DFT results

When pyridine adsorbed on bare monoclinic HfO2(001) (molecular adsorption, coverage 0.95 nm⁻²) is calculated with r²SCAN+rVV10 (remark: the surface is metastable, as it has a lower form; a bond of the surface opens), the total Bader charge summed over the adsorbate atoms, net of nuclear charge is 0.09 e and the adsorption-induced vacuum level shift is -1.13 eV. When MeSO3H adsorbed on amorphous SiO2 with 2.1 OSiMe3 and 2.1 OH per nm² (coverage 0.69 per nm², intact) is calculated with r²SCAN+rVV10 (remark: distant slab atoms move, so it may depend on the cell's size; one small patch, and a learned potential made the glass; the surface is metastable, as it has a lower form), the total Bader charge summed over the adsorbate atoms, net of nuclear charge is -0.02 e and the adsorption-induced vacuum level shift is -0.02 eV. We ran rev-vdW-DF2 on (CH3)3CNH on Hf/N-terminated HfN(100) (remark: the program warned about an electronic state) and found that its q_Bader(ads) is -0.66 e, its work function change upon adsorption at one adsorbate per 1.03 nm² is -0.08 eV and its highest harmonic wavenumber of the adsorbate is 3332 cm⁻¹. When adsorbed BHCl on W(110) is calculated with rev-vdW-DF2, the q_Bader(ads) is -0.73 e, the work function change upon adsorption at one adsorbate per 1.14 nm² is -0.10 eV and the highest harmonic wavenumber of the adsorbate is 1912 cm⁻¹. We ran rev-vdW-DF2 on adsorbed CH3NC(CH3)NCH on Ni(111) and found that its q_Bader(ads) is -0.53 e, its work function change upon adsorption at one adsorbate per 0.85 nm² is -1.72 eV and its highest harmonic wavenumber of the adsorbate is 3060 cm⁻¹. We ran rev-vdW-DF2 on Si atom adsorbed on the Al-terminated RuAl(100) surface and found that its q_Bader(ads) is -1.57 e, its work function change upon adsorption at one adsorbate per 1.07 nm² is 0.64 eV and its highest harmonic wavenumber of the adsorbate is 251 cm⁻¹. When SiMe4 adsorbed on Si(111), with one H on each top Si atom (molecular adsorption, coverage 0.87 nm⁻²) is calculated with r²SCAN+rVV10, the total Bader charge summed over the adsorbate atoms, net of nuclear charge is -0.01 e and the adsorption-induced vacuum level shift is -0.05 eV. We ran r²SCAN+rVV10 on Mo(NtBu)2(NMe2)2 adsorbed on bare RuO2(110) (molecular adsorption, coverage 0.85 nm⁻²) (remark: partly dissociated, with a bond stretched by over 18%; the slab's magnetism is unchecked; the slab's magnetism is probably much exaggerated; at best metastable, as a reacted form is lower in r2SCAN+rVV10) and found that its total Bader charge summed over the adsorbate atoms, net of nuclear charge is 1.08 e, its change in work function on adsorption (ΔΦ) is -2.24 eV and its unsigned net spin moment of the adsorbate by Hirshfeld population analysis is 0.01 μB. When adsorbed O3 on bare Al(111) (molecular adsorption, coverage 0.91 nm⁻²) is calculated with r²SCAN+rVV10 (remark: a lower site may have been missed; at best metastable, as a reacted form is lower in r2SCAN+rVV10; some Bader basins are ill defined), the total Bader charge summed over the adsorbate atoms, net of nuclear charge is -1.86 e. We ran rev-vdW-DF2 on N2(ads) on NH-precovered Rh(111) with a NH areal density of 7.9 × 10^14 cm⁻² (cell cross-section 1.01 nm^2) and found that its q_Bader(ads) is -0.29 e, its ΔΦ_ads is 0.39 eV and its highest harmonic wavenumber of the adsorbate is 2083 cm⁻¹. When CO* on N-precovered Mo(110), 10.7 N nm⁻² (cell cross-section 1.12 nm^2) is calculated with rev-vdW-DF2 (remark: the layer has a lower arrangement that the search missed), the q_Bader(ads) is -0.22 e, the ΔΦ_ads is 0.05 eV and the highest harmonic wavenumber of the adsorbate is 1988 cm⁻¹. When tricarbonyl(2,3-dimethylbutadiene)ruthenium adsorbed on bare θ-TaN(0001), ending in Ta (molecular adsorption, coverage 1.12 nm⁻²) is calculated with r²SCAN+rVV10 (remark: the surface is metastable, as it has a lower form), the total Bader charge summed over the adsorbate atoms, net of nuclear charge is -4.36 e and the change in work function on adsorption (ΔΦ) is -1.39 eV. When HCOOH adsorbed on bare C54-TiSi2(001) (coverage 0.64 per nm², intact) is calculated with r²SCAN+rVV10 (remark: the thin slab distorts; the surface is metastable, as it has a lower form), the total Bader charge summed over the adsorbate atoms, net of nuclear charge is -1.55 e and the change in work function on adsorption (ΔΦ) is -0.25 eV. We ran r²SCAN+rVV10 on CoCp(CO)2 adsorbed on bare Co(0001) (molecular adsorption, coverage 1.19 nm⁻²) and found that its total Bader charge summed over the adsorbate atoms, net of nuclear charge is -1.07 e, its change in work function on adsorption (ΔΦ) is -0.94 eV and its unsigned net spin moment of the adsorbate by Hirshfeld population analysis is 0.05 μB. When atomic O adsorbed on bare Pt(111) (coverage 0.94 per nm²) is calculated with r²SCAN+rVV10 (remark: the program warned about an electronic state), the total Bader charge summed over the adsorbate atoms, net of nuclear charge is -0.75 e, the change in work function on adsorption (ΔΦ) is 0.04 eV and the unsigned net spin moment of the adsorbate by Hirshfeld population analysis is 0.00 μB. When CH3N(CH)CHCHNCH3 on Co/Si-terminated CoSi(100) is calculated with rev-vdW-DF2, the q_Bader(ads) is -0.62 e, the work function change upon adsorption at one adsorbate per 1.17 nm² is -1.39 eV and the highest harmonic wavenumber of the adsorbate is 3041 cm⁻¹.